Computed values

Formula, System, Functional, Remark, Etch product desorption energy [eV]
clean m-ZrO2(-111), "reaction Zr(CF3COO)4* + 4 H* (on O) → Zr vacancy holding 4 H + Zr(CF3COO)4(g) at a top Zr atom (originally bonded to 6 O), in-plane supercell area: 1.33 nm2", RPBE//r2SCAN+rVV10, not checked against measurements; a state may be metastable, 1.24
six-coordinate site of α-AlF3(01-12), "reaction Al(OiPr)3* → Al vacancy + Al(OiPr)3(g) at a top Al atom (originally bonded to 6 F), in-plane supercell area: 1.92 nm2", rev-vdW-DF2//r2SCAN+rVV10, not checked against measurements; a state may be metastable, 4.56
amorphous ZrF4, "reaction Zr(py)* + 4 F* → Zr vacancy + ZrF4(py)(g) (py = pyridine) at a top Zr atom (originally bonded to 6 F), 1.39 nm² cell", HSE06-D3(BJ)//r2SCAN+rVV10, not checked against measurements; one site of one small amorphous model, 3.19